Simulation summary

CuMnWO6 [P42nm]; r²SCAN; magnon bandwidth W: 77 meV
Au2Zn2Sb [I4/mmm], 197Au Mössbauer effect; r²SCAN; ΔEQ(Au): -2.13 mm/s; gold electric field gradient (Vzz): -20.1 ×10²¹ V/m²; EFG asymmetry parameter η at the Au site: 0.00
Sr2NiAuP2 [P-6m2]; r²SCAN; magnitude of e²qQ/h at the Au site: 690 MHz; highest ν_NQR(Au): 345 MHz
HfMnNiAl5 [I4mm]; r²SCAN with spin–orbit coupling; Hf orbital moment for magnetization along the c axis: 0.006 Bohr magnetons; Mn orbital moment for magnetization along the c axis: 0.028 Bohr magnetons; μ_orb of Hf (spins ∥ a): 0.005 Bohr magnetons; μ_orb of Mn (spins ∥ a): 0.030 Bohr magnetons
CuAlCr4Te8 [F-43m], V_Cr^{0}, Cr-rich growth conditions; r²SCAN+rVV10; unrelaxed E_form: 2.47 eV
Bi2S3 (bismuth trisulfide) [C2/m]; r²SCAN+rVV10 and r²SCAN; electron-polaron mass m_pol: 0.43 m0
Bi6GeSe10 [R-3m], positive charge carriers (holes); HSE06 with spin–orbit coupling; absolute Seebeck coefficient S(T = 600 K) at doping level N = 1e+18 cm⁻³: 14 μV K⁻¹
CrFeB [Ima2]; r²SCAN with spin–orbit coupling; magnetocrystalline anisotropy K: 0.33 MJ/m³; magnetic anisotropy energy (MAE): 0.029 meV per magnetic atom
Rb2Pd3S4 [Fmmm], positive charge carriers (holes); HSE06 with spin–orbit coupling; absolute Seebeck coefficient S(T = 600 K) at doping level N = 1e+18 cm⁻³: 740 μV K⁻¹; absolute Seebeck coefficient S(T = 600 K) at doping level N = 1e+19 cm⁻³: 542 μV K⁻¹; absolute Seebeck coefficient S(T = 600 K) at doping level N = 1e+20 cm⁻³: 343 μV K⁻¹; absolute Seebeck coefficient S(T = 600 K) at doping level N = 1e+21 cm⁻³: 146 μV K⁻¹
TiTaCrRu [P4mm]; r²SCAN with spin–orbit coupling; μ_orb of Cr (spins ∥ a): -0.015 Bohr magnetons
Hg2P2O7·2H2O [P-1], V_H, Wyckoff position 2i (0.42, 0.96, 0.25), chemical potentials set by the decomposition products; r²SCAN with HSE06 band edges; ΔEf(q = +2) with the Fermi energy at the VBM: 0.22 eV; ΔEf(q = 0) with the Fermi energy at the VBM: 1.33 eV; ΔEf(q = -1) with the Fermi energy at the VBM: 3.08 eV
tetragonal Ca4As2O(001) covered by cubic PbSe(100); r²SCAN+rVV10 with HSE06 band edges (remark: this method missed its lab check); conduction-band offset (PbSe minus Ca4As2O): -1.01 eV
Sc4Co5Al [P4/mmm]; r²SCAN with spin–orbit coupling; magnetocrystalline anisotropy K: -0.24 MJ/m³; magnetic anisotropy energy (MAE): -0.043 meV per magnetic atom
Rb3GdV2O8 [P-3m1]; r²SCAN with spin–orbit coupling; magnetocrystalline anisotropy K: -0.018 MJ/m³; magnetic anisotropy energy (MAE): -0.028 meV per magnetic atom
cubic LaMg3(100) covered by tetragonal NbP(001); r²SCAN+rVV10 (remark: the work of separation and contact potential missed their lab checks); interfacial work of separation: 1.69 J m⁻²; Φ(NbP) − Φ(LaMg3): 1.22 eV
Ag2AuGa [Pnma], 197Au Mössbauer effect; r²SCAN; ΔEQ(Au): 2.19 mm/s; gold electric field gradient (Vzz): 20.4 ×10²¹ V/m²; EFG asymmetry parameter η at the Au site: 0.26
Y6AuBr10 [P-1], 197Au Mössbauer effect; r²SCAN+rVV10; ΔEQ(Au): -0.42 mm/s; gold electric field gradient (Vzz): -3.87 ×10²¹ V/m²; EFG asymmetry parameter η at the Au site: 0.27
SrB12H12 (strontium closo-dodecaborate) [P31c], free carriers (electrons); r²SCAN with spin–orbit coupling; maximum power factor divided by relaxation time at room temperature: 11 ×10¹⁰ W/(m K² s)
KIr(PO4)2 [C2/m], 193Ir Mössbauer effect; r²SCAN; ΔEQ(Ir): -5.24 mm/s; iridium electric field gradient (Vzz): -32.6 ×10²¹ V/m²; EFG asymmetry parameter η at the Ir site: 0.51
TlHgBr5 [C2/c]; r²SCAN+rVV10; mercury electric field gradient (Vzz): 16.0 ×10²¹ V/m²; EFG asymmetry parameter η at the Hg site: 0.85; magnitude of e²qQ/h at the Hg site: 149 MHz; highest ν_NQR(Hg): 83.2 MHz
double perovskite Ba2MnReO6; r²SCAN; spin-wave stiffness coefficient: 277 meV Å²; exchange stiffness A: 3.2 pJ/m
Cu3TaTeS3 [R3m]; GW (G₀W₀@r²SCAN); calculated band gap: 2.6 eV
clinopyroxene MgGeO3 [C2/c], Mg on Ge's site, in the growth that favours it most; r²SCAN with HSE06 band edges; ΔEf(q = +2) with the Fermi energy at the VBM: 3.73 eV; ΔEf(q = +1) with the Fermi energy at the VBM: 3.85 eV; ΔEf(q = -1) with the Fermi energy at the VBM: 5.47 eV; ΔEf(q = -2) with the Fermi energy at the VBM: 8.13 eV
FeNiGa2 [P4/mmm]; r²SCAN with spin–orbit coupling; Fe orbital moment for magnetization along the c axis: 0.052 Bohr magnetons; μ_orb of Fe (spins ∥ a): 0.064 Bohr magnetons